{"formula": "wurtzite CoO(0001) with 5.7 bridging OH per nm² (a model of cobalt's native oxide)", "case": "tricarbonyl(2,3-dimethylbutadiene)ruthenium adsorbed, 1.40 nm² cell", "xc": "r²SCAN+rVV10", "shortest distance from the molecule's H to the surface's Co [Å]": 2.50, "net Bader charge of the adsorbed molecule [e]": -0.04}
{"formula": "bare Co(0001) slab", "case": "bis(ethylcyclopentadienyl)ruthenium adsorbed on a full inhibitor layer of (dimethylamino)trimethylsilane (bound by SiMe3(NMe2) → SiC5H14N* + ½ H2; 2.0 per nm²), less one molecule per cell,, surface cell area 1.47 nm²", "xc": "r²SCAN+rVV10", "shortest distance from the molecule's H to the surface's Co [Å]": 2.53, "height of the precursor's Ru above the undisturbed layer's top heavy atom [Å]": -0.6, "net Bader charge of the adsorbed molecule [e]": -0.10}